{"compound": "orthorhombic Hf₃Ir₆Zn₂Ga", "space_group": "Immm, no. 71", "method": "PBEsol", "incompressibility [GPa]": 234}
{"compound": "monoclinic SnPtS₂Se₂", "space_group": "C2/m, no. 12", "system": "uniaxial strain ε = +1.6% along [001]", "method": "rVV10", "lowest zone-centre optic mode frequency (negative when imaginary) [1/cm]": 78.38}
{"compound": "Sn3PtS4Se2Te2", "space_group": "Cm", "method": "rVV10", "incompressibility [GPa]": 37}
{"compound": "orthorhombic Pb₃HgSn₂Te₆", "space_group": "Amm2, no. 38", "method": "rev-vdW-DF2", "calculated band gap [eV]": 0.00}
{"compound": "Cs2Mg2Si2O7", "space_group": "P-31m", "method": "r²SCAN", "lowest zone-centre optic mode frequency (negative when imaginary) [1/cm]": 43.83, "κ_l,avg (300 K) [W m-1 K-1]": 3.031, "lattice contribution to the thermal conductivity normal to the c axis at 300 K [W m-1 K-1]": 2.185, "κ_L,c(300 K) [W m-1 K-1]": 4.724, "mean phonon thermal conductivity κ_ph at 300 K, excluding phonon-isotope scattering [W m-1 K-1]": 3.051}
{"compound": "tetragonal La₃LuLi₄O₄", "space_group": "I4mm, no. 107", "method": "PBEsol", "remark": "without LO-TO splitting", "highest phonon wavenumber at q = 0 (without LO–TO splitting) [1/cm]": 527}
{"compound": "monoclinic Ta₅Zr", "space_group": "P2/m, no. 10", "method": "PET-OMat-S (machine-learned potential)", "highest Γ-point phonon frequency of the simulation cell [1/cm]": 174.6}
{"compound": "MgCd3Hg2Te6", "space_group": "P3m1", "system": "+1.2% uniaxial strain along [1-100]", "method": "HSE06", "calculated band gap [eV]": 0.83}
{"compound": "cubic La₄Pd₃PtBi₄", "space_group": "P4̄3m, no. 215", "method": "PET-OMat-S (machine-learned potential)", "incompressibility [GPa]": 72}
{"compound": "PbSn", "space_group": "R-3m", "system": "-3% uniaxial strain along [1-100]", "method": "r²SCAN", "average DOS within approximately ±0.2 eV of the Fermi level [states/eV per atom]": 0.163, "strain energy per atom [meV per atom]": 4.428, "σ (uniaxial, tension positive) [GPa]": -1.234}
{"compound": "hexagonal MnCN₂", "space_group": "P6̄m2, no. 187", "method": "LDA", "net magnetic moment μ [μ_B/atom]": 0.00}
{"compound": "monoclinic Bi₂SSeTe", "space_group": "P2₁/m, no. 11", "method": "PET-OMat-S+D3(BJ) (machine-learned potential)", "formation energy from the elements [eV atom⁻¹]": -0.36}
{"compound": "tetragonal TiTa₂Ir", "space_group": "P4₂/mmc, no. 131", "method": "r²SCAN", "density ρ [g/cc]": 15.12, "mean nearest-neighbor separation [Å]": 2.617, "a-axis length [Å]": 5.114, "lattice parameter c [Å]": 5.054, "average of the 14 shortest interatomic distances from the Ta site [Å]": 2.959}
{"compound": "HfZr2N2", "space_group": "Immm", "method": "PBEsol", "remark": "without LO-TO splitting", "highest phonon wavenumber at q = 0 (without LO–TO splitting) [1/cm]": 546}
{"compound": "tetragonal GaAl₄N₅", "space_group": "I4/m, no. 87", "system": "uniaxial strain ∥ [001]: +1.5%, transverse dimensions constant", "method": "AK13", "calculated band gap [eV]": 4.19}
{"compound": "tetragonal FrNa₂AsS₄", "space_group": "I4̄2m, no. 121", "system": "under biaxial strain of +1.5% in the (100) plane", "method": "SCAN", "strain energy per atom [meV per atom]": 1.396, "average in-plane stress (tensile positive) [GPa]": 0.533}